Simulation summary

r²SCAN predicts that orthorhombic Bi4PtRh2 in Fdd2 has a resistivity times mean free path along worst axis of 26.3 ×10⁻¹⁶ Ω m².
r²SCAN predicts that BaMg5Au3 in Cmcm has a resistivity times mean free path along worst axis of 28.9 ×10⁻¹⁶ Ω m².
r²SCAN gives orthorhombic B6PdSc2 in Pbam a resistivity times mean free path along worst axis of 36.4 ×10⁻¹⁶ Ω m².
r²SCAN gives orthorhombic PPtTi in Pnma a resistivity times mean free path along worst axis of 147 ×10⁻¹⁶ Ω m².
r²SCAN gives orthorhombic Ag5Au3Ba2 in Ibam a resistivity times mean free path along worst axis of 39.7 ×10⁻¹⁶ Ω m².
r²SCAN gives TiPd2Au2 in P21/m a resistivity times mean free path along worst axis of 22.1 ×10⁻¹⁶ Ω m².
r²SCAN predicts that orthorhombic cobalt disilicide in Cmce has a resistivity times mean free path along worst axis of 61.1 ×10⁻¹⁶ Ω m².
r²SCAN predicts that monoclinic Co2LaY2 in C2/c has a resistivity times mean free path along worst axis of 40.4 ×10⁻¹⁶ Ω m².
r²SCAN gives tetragonal FeMnV6 in P4/mmm a resistivity times mean free path along worst axis of 7.91 ×10⁻¹⁶ Ω m² and a spin polarisation of current of -41 %.
r²SCAN predicts that LaSn3 in P63/mmc has a resistivity times mean free path along worst axis of 20.1 ×10⁻¹⁶ Ω m².
r2SCAN+rVV10 predicts that monoclinic PSe5Y5 in C2/m has a resistivity times mean free path along worst axis of 32.6 ×10⁻¹⁶ Ω m².
r²SCAN gives monoclinic AgBiCa4 in C2/c a resistivity times mean free path along worst axis of 63.3 ×10⁻¹⁶ Ω m² and a spin polarisation of current of -30 %.
r²SCAN gives tetragonal Ir12Mn3V in P4/mmm a resistivity times mean free path along worst axis of 13.7 ×10⁻¹⁶ Ω m² and a spin polarisation of current of 8 %.
r²SCAN gives monoclinic CuGe2Mg2 in C2/m a resistivity times mean free path along worst axis of 25.5 ×10⁻¹⁶ Ω m².
r2SCAN+rVV10 gives monoclinic CeHfNa2Se4 in P2/m a resistivity times mean free path along worst axis of 231 ×10⁻¹⁶ Ω m².
r²SCAN predicts that orthorhombic B7MnZr3 in Cmcm has a resistivity times mean free path along worst axis of 26.6 ×10⁻¹⁶ Ω m² and a spin polarisation of current of 7 %.
r²SCAN gives La3YNi2 in C2/m a resistivity times mean free path along worst axis of 52.6 ×10⁻¹⁶ Ω m² and a spin polarisation of current of -2 %.
r²SCAN gives Zr2Cr4Co3C3 in C2/c a resistivity times mean free path along worst axis of 43.3 ×10⁻¹⁶ Ω m² and a spin polarisation of current of -13 %.
r²SCAN predicts that MoFeNi in C2/m has a resistivity times mean free path along worst axis of 12.8 ×10⁻¹⁶ Ω m² and a spin polarisation of current of 33 %.
r²SCAN predicts that tetragonal Ba2O5Ru in P4/mmm has a resistivity times mean free path along worst axis of 283 ×10⁻¹⁶ Ω m².
r²SCAN gives tetragonal Ca2Ir4P3Zn in P-4m2 a resistivity times mean free path along worst axis of 35.0 ×10⁻¹⁶ Ω m².
r²SCAN predicts that Rh5Zn in P4/mmm has a resistivity times mean free path along worst axis of 8.38 ×10⁻¹⁶ Ω m².
r²SCAN gives hexagonal SrTl2 in P63/mmc a resistivity times mean free path along worst axis of 48.7 ×10⁻¹⁶ Ω m².
r²SCAN gives Nb2Mn3Co in R-3m a resistivity times mean free path along worst axis of 24.9 ×10⁻¹⁶ Ω m².
r²SCAN gives orthorhombic CoPt2Zn8 in Immm a resistivity times mean free path along worst axis of 22.7 ×10⁻¹⁶ Ω m².
r2SCAN+rVV10 predicts that monoclinic Ag3Br7Ir in Cm has a resistivity times mean free path along worst axis of 601 ×10⁻¹⁶ Ω m² and a spin polarisation of current of -33 %.
r²SCAN predicts that tetragonal Ir5Nb4W in P4/mmm has a resistivity times mean free path along worst axis of 9.59 ×10⁻¹⁶ Ω m².
r²SCAN gives tetragonal Sc2Si in P4/nmm a resistivity times mean free path along worst axis of 29.1 ×10⁻¹⁶ Ω m².
r²SCAN predicts that tetragonal AgCoSc2 in P4/mmm has a resistivity times mean free path along worst axis of 20.3 ×10⁻¹⁶ Ω m².
r²SCAN predicts that orthorhombic B4IrLa2Ru4 in Fmmm has a resistivity times mean free path along worst axis of 19.8 ×10⁻¹⁶ Ω m².
r²SCAN gives orthorhombic Au5Sn2Sr in Immm a resistivity times mean free path along worst axis of 17.1 ×10⁻¹⁶ Ω m².
r²SCAN predicts that La2AlSi in Pmc21 has a resistivity times mean free path along worst axis of 91.4 ×10⁻¹⁶ Ω m².